First-principles data

Within HSE06 hybrid DFT, O on N's site next to Y on Al's site in wurtzite AlN (space group P63mc) (charge 0, spin 1/2, about C1 symmetry, nucleus: Al with 4 N at 1.86 to 1.90 Å, 3.09 Å from the atom with the most spin) (remark: this charge is never the stable one) is found to have a net spin on the atom (in its Voronoi cell) of 0.014 electrons, a net s spin on the atom (in its PAW sphere) of 0.004 electrons, a net p spin on the atom (in its PAW sphere) of 0.004 electrons and a net d spin on the atom (in its PAW sphere) of 0.001 electrons. Within PBE0-D3(BJ)//ωB97X-D3(BJ), the gas-phase dissociative electron attachment e⁻ + BMe3(OMe2) → BMe2(OMe2) + CH3⁻ (remark: not checked against measurements) is found to have a thermochemical threshold energy at 0 K of 4.12 eV. Within r2SCAN+rVV10, a short-circuited IrO2(101)/AlN(0001)/IrO2(101) capacitor with a wurtzite film and O-terminated electrodes (8 cation planes thick, rutile IrO2 strained to fit the film, single domain, polarized from bottom to top, with one N vacancy in the outermost layer at the top interface, one per 50 Å², neutral cell, planes counted from the interface that the polarization points away from) (remark: not checked against measurements; an electrode reconstructed) is found to have an out-of-plane polar cation-anion offset in cation plane 7 of 0.59 Å and an out-of-plane polar cation-anion offset in cation plane 8 of 0.63 Å. Within LAK on r2SCAN geometries, heavily doped SiGe (F-43m) with 1.56% substitution of Ge by Be ([Be] = 3.7×10²⁰ cm⁻³) (ordered alloy, periodic array of neutral dopants, at the undoped r2SCAN lattice, no spin-orbit coupling) (remark: not checked against measurements) is found to have a band velocity relative to the undoped band's (corrected for the array's band folding, at the Fermi surface) of 0.96, a spectral weight kept by the unfolded band (at the Fermi surface) of 73 %, a share of the band on Be (at the Fermi surface) of 4.4 % and a share of the band on the replaced atom before doping (at the Fermi surface) of 0.9 %. Bi/Pd(111) (single adatom) was studied in RPBE (remark: the same calculation in r2SCAN+rVV10 missed its lab check on metal adatoms; the slab's magnetism may be an artefact), where its adsorption energy from the free atom (negative if bound) equals -3.598 eV. Nb_5 cluster on TiN(111) with O at 100% of the next-layer N sites (lowest form found, unreacted with the surface) was studied in GGA-PBEsol (remark: the same calculation in r2SCAN+rVV10 missed its lab check; a larger cell may hold a lower, longer shape; an idealized termination), where its binding energy per atom against isolated adatoms (positive if bound) equals -0.28 eV and its energy per atom relative to the bulk metal equals 1.88 eV. An O atom (bonded to 1 In and 3 Zn; 3.50 Å from the defect) at an O vacancy holding two H (charge 0; as two H on metals; the missing O was bonded to 2 In and 2 Zn; nearest metals Zn at 1.8 Å, In at 2.2 Å, In at 2.4 Å, Zn at 2.6 Å and Ga at 3.3 Å) in amorphous mixed oxide of indium, gallium and zinc in the atomic proportions 1:1:2 was studied in LAK on r2SCAN geometries (remark: such values missed their lab check; a learned potential made the glass), where its quadrupole coupling C_Q of ¹⁷O equals 3.13 MHz. An O atom (in C8H19O3Ti; bonded to C and Ti; one of 2 alike) of the adsorbed product of the step O-Ti(OtBu)3* + H2O → O-Ti(OH)(OtBu)2* + tBuOH (earlier: Ti(OtBu)4 binds at O-H and loses OtBu as tBuOH) on anatase TiO2(001) hydroxylated to 4.7 terminal OH groups/nm² (coverage 0.78 per nm²) was studied in r2SCAN ΔSCF on r2SCAN+rVV10 geometries (remark: not checked against measurements; the real surface's full reconstruction is left out; the product may have lower forms), where its core-level O 1s binding-energy shift (relative to O bonded to C and Ti in gaseous Ti(OtBu)4) equals 0.39 eV, its initial-state part of the O 1s shift (relative to O bonded to C and Ti in gaseous Ti(OtBu)4) equals 1.50 eV and its final-state (screening) part of the O 1s shift (relative to O bonded to C and Ti in gaseous Ti(OtBu)4) equals -1.11 eV. the gas-phase formation of BHBr2 and SiHBrCl2 from BBr3 and SiH2Cl2 via ligand exchange was studied in transition-state theory with Eckart tunneling on ωB97M-V//ωB97X-D3(BJ) (remark: not checked against measurements), where its log10 of the reaction probability per collision (100 °C, high-pressure limit) equals -17.0, its log10 of the reaction probability per collision (200 °C, high-pressure limit) equals -14.6, its log10 of the reaction probability per collision (300 °C, high-pressure limit) equals -13.1 and its log10 of the reaction probability per collision (400 °C, high-pressure limit) equals -11.9. individual Cd atom on a free-standing 1H-WS2 membrane with a hole of one W atom and the six S atoms bonded to it was studied in r2SCAN+rVV10 (remark: this method missed its lab check; the empty opening is metastable), where its binding energy (at its deepest site, against the free atom, positive if bound) equals 4.32 eV, its energy relative to bulk Cd (at its deepest site) equals -2.99 eV and its energy relative to an adatom on the pristine sheet (at its deepest site) equals -4.11 eV. Within r2SCAN+rVV10, a single Al adatom on Al(111) under 3% biaxial tensile strain is found to have a distance to the nearest Al atom (at the easiest hop's saddle) of 2.61 Å, a height above the clean surface's outermost atom (at the easiest hop's saddle) of 1.97 Å, a Bader charge (at the easiest hop's saddle) of 0.16 e and a magnitude of its Hirshfeld spin moment (at the easiest hop's saddle) of 0.00 μB. a single Ru adatom at a square-microfacet (A-type) step on Ru(0001) with W occupying every third site along its edge was studied in transition-state theory on PBEsol (remark: the same calculation in r2SCAN+rVV10 missed its lab check on barriers; the added element's arrangement is assumed), where its rate per path of hopping along the step's foot (25 °C) equals 4.9e-11 s⁻¹, its rate per path of hopping along the step's foot (100 °C) equals 2.1e-06 s⁻¹, its rate per path of hopping along the step's foot (250 °C) equals 0.40 s⁻¹ and its rate per path of hopping along the step's foot (400 °C) equals 340 s⁻¹. Within GGA-PBEsol, the band of the bend of SiH bonded to Ge (mixed with the bend of SiH bonded to three Si; one mode per cell) at the reacting site after the step SiH3* → SiH* + H2(g) (at two bonded surface atoms (Ge-SiH3 and Ge-H)) on otherwise H-passivated (110) surface of Si (1.3 nm² cell) (remark: not checked against measurements; the product may have lower forms) is found to have an infrared intensity (per cell, field normal to the surface) of 0.8 km/mol. Mg replacing Zn paired with the Zn vacancy (Mg_Zn–V_Zn) in Ga1 In1 O4 Zn1 (space group P2/m) (with its cations ordered, net spin 1 μB at charge +1 and 0 μB at charge 0) was studied in HISS (remark: one charge is never the lowest (negative U)), where its mass-weighted displacement ΔQ between the charge states (+1/0) equals 3.22 amu^½ Å and its largest displacement of an atom between the charge states (+1/0) equals 0.26 Å. Within ωB97X-D3(BJ), the gas-phase formation of IrHCl2 and SiHCl3 from IrCl3 and SiH2Cl2 via ligand exchange is found to have a Ir-Cl distance (reacting bond in the first reactant) of 2.18 Å, a Ir-Cl Mayer bond order (reacting bond in the first reactant) of 1.14, a Hirshfeld charge on the Ir in the first reactant of 0.28 e, a Si-H distance (reacting bond in the second reactant) of 1.47 Å, a Si-H Mayer bond order (reacting bond in the second reactant) of 0.94 and a Hirshfeld charge on the Si in the second reactant of 0.35 e. the second transition state in the aqueous cleavage of the Si-Ge bond of SiH2(OH)-GeH3 (a cluster model of SiGe) by F⁻ with NH4⁺ (3 further explicit waters, etchant at 1 mol/L, its parts already together, associative path; at this point: Si-Ge breaks) was studied in ωB97M-V/SMD//B3LYP-D4, where its Si-Ge Wiberg bond order (bond to the leaving group) equals 0.22, its intrinsic atomic orbital charge on the central Si equals 1.37 e and its intrinsic atomic orbital charge on the leaving Ge equals -0.34 e.